{"formula": "ordered Zr₀.₅Hf₀.₅C", "sg": "P4/mmm, no. 123", "xc": "PET-OMat-S (machine-learned potential)", "G_VRH [GPa]": 161.1, "Hill Young's modulus EH [GPa]": 391.4, "second-order elastic constant C11 [GPa]": 437.5, "second-order elastic constant C12 [GPa]": 140.7, "second-order elastic constant C13 [GPa]": 107.8, "second-order elastic constant C33 [GPa]": 471.8}
{"formula": "Ba-I", "xc": "PET-OMAD-S (machine-learned potential)", "G_VRH [GPa]": 5.19, "Hill Young's modulus EH [GPa]": 12.37, "second-order elastic constant C11 [GPa]": 12.83, "second-order elastic constant C12 [GPa]": 3.64, "second-order elastic constant C44 [GPa]": 5.62, "VRH Poisson's ratio": 0.192, "lab value": "shear modulus 4.9 GPa (bcc), Young's modulus 12.8 GPa (A2, 298 K), C11 12.6 GPa (single crystal), C12 8 GPa (single crystal), C44 9.5 GPa (single crystal), Poisson's ratio 0.28 (A2, 298 K)"}
{"formula": "Sr₃MgO₄", "sg": "Pm3̄m, no. 221", "xc": "r2SCAN", "G_VRH [GPa]": 66.38, "Hill Young's modulus EH [GPa]": 163.6, "VRH Poisson's ratio": 0.233, "polycrystalline longitudinal sound velocity [km/s]": 6.415, "shear sound speed (polycrystalline) [km/s]": 3.787, "elastic Debye temperature θD [K]": 498.4}
{"formula": "MgGeN₂", "sg": "P3m1, no. 156", "case": "under biaxial strain of +3% in the (0001) plane", "xc": "PBEsol", "G_VRH [GPa]": 66.47, "Hill Young's modulus EH [GPa]": 166.6, "second-order elastic constant C11 [GPa]": 202.1, "second-order elastic constant C12 [GPa]": 72.12, "second-order elastic constant C13 [GPa]": 58.74, "second-order elastic constant C33 [GPa]": 230.9}
{"formula": "defect chalcopyrite ZnAl₂Se₄", "xc": "PBEsol", "G_VRH [GPa]": 25.67, "Hill Young's modulus EH [GPa]": 64.15, "second-order elastic constant C11 [GPa]": 62.68, "second-order elastic constant C12 [GPa]": 30.16, "second-order elastic constant C13 [GPa]": 33.45}
{"formula": "CaC2-type BaO₂", "xc": "LDA", "G_VRH [GPa]": 43.99, "Hill Young's modulus EH [GPa]": 113.6, "second-order elastic constant C11 [GPa]": 151.9, "second-order elastic constant C12 [GPa]": 85.75, "second-order elastic constant C13 [GPa]": 38.95}
{"formula": "ordered Sc₀.₅Al₀.₅YN₂", "sg": "Cmmm, no. 65", "xc": "LDA", "G_VRH [GPa]": 125.9, "Hill Young's modulus EH [GPa]": 309.7, "VRH Poisson's ratio": 0.229, "polycrystalline longitudinal sound velocity [km/s]": 8.280, "shear sound speed (polycrystalline) [km/s]": 4.907}
{"formula": "B3 BeS", "case": "-3% uniaxial strain parallel to [111]", "xc": "PBEsol", "G_VRH [GPa]": 67.68, "Hill Young's modulus EH [GPa]": 167.0, "energy difference ΔE with respect to the unstrained lattice [meV atom⁻¹]": 8.272, "uniaxial stress σ (positive in tension) [GPa]": -6.054, "VRH Poisson's ratio": 0.234}
{"formula": "Li₂CuSb", "sg": "F4̄3m, no. 216", "xc": "PET-OMat-S (machine-learned potential)", "G_VRH [GPa]": 28.49, "Hill Young's modulus EH [GPa]": 72.53, "second-order elastic constant C11 [GPa]": 68.30, "second-order elastic constant C12 [GPa]": 45.73, "second-order elastic constant C44 [GPa]": 51.97, "VRH Poisson's ratio": 0.273}
{"formula": "BeMoO4", "sg": "F-43m", "xc": "PBEsol", "G_VRH [GPa]": 27.20, "Hill Young's modulus EH [GPa]": 73.70, "VRH Poisson's ratio": 0.355, "polycrystalline longitudinal sound velocity [km/s]": 7.143, "shear sound speed (polycrystalline) [km/s]": 3.387}
{"formula": "AlN", "sg": "F-43m", "xc": "PET-OMAD-S (machine-learned potential)", "G_VRH [GPa]": 114.7, "Hill Young's modulus EH [GPa]": 287.5, "second-order elastic constant C11 [GPa]": 282.9, "second-order elastic constant C12 [GPa]": 149.6, "second-order elastic constant C44 [GPa]": 165.0, "VRH Poisson's ratio": 0.253, "lab value": "AlN (P63mc): shear modulus 128 GPa (isotropic average), Young's modulus 310 GPa (ceramic, 99.8% purity), Poisson's ratio 0.24 (ceramic, substrate material)"}
{"formula": "rock-salt SrSe", "sg": "Fm-3m", "xc": "PET-OMAD-S (machine-learned potential)", "G_VRH [GPa]": 26.73, "Hill Young's modulus EH [GPa]": 65.73, "second-order elastic constant C11 [GPa]": 98.92, "second-order elastic constant C12 [GPa]": 11.27, "second-order elastic constant C44 [GPa]": 18.98, "highest phonon frequency at q = 0 for the cell used in the calculation [1/cm]": 145.4}
{"formula": "B2 YAu", "xc": "PET-OMAD-S (machine-learned potential)", "G_VRH [GPa]": 34.43, "Hill Young's modulus EH [GPa]": 91.50, "second-order elastic constant C11 [GPa]": 129.0, "second-order elastic constant C12 [GPa]": 69.13, "second-order elastic constant C44 [GPa]": 37.78, "VRH Poisson's ratio": 0.329}
{"formula": "full-Heusler YPd₂Sn", "xc": "PET-OMAD-S (machine-learned potential)", "G_VRH [GPa]": 27.09, "Hill Young's modulus EH [GPa]": 75.38, "second-order elastic constant C11 [GPa]": 142.7, "second-order elastic constant C12 [GPa]": 101.8, "second-order elastic constant C44 [GPa]": 32.73, "VRH Poisson's ratio": 0.391}
{"formula": "AlH₃", "sg": "R3̄c, no. 167", "case": "at 4.5 gigapascals", "xc": "PBEsol", "G_VRH [GPa]": 57.10, "Hill Young's modulus EH [GPa]": 129.7, "second-order elastic constant C11 [GPa]": 123.1, "second-order elastic constant C12 [GPa]": 7.43, "second-order elastic constant C13 [GPa]": 32.92}
{"formula": "GaBAs₂", "sg": "P4̄m2, no. 115", "case": "under biaxial strain of -1.2% in the (001) plane", "xc": "PBEsol", "G_VRH [GPa]": 68.20, "Hill Young's modulus EH [GPa]": 167.8, "second-order elastic constant C11 [GPa]": 208.3, "second-order elastic constant C12 [GPa]": 31.83, "second-order elastic constant C13 [GPa]": 64.98}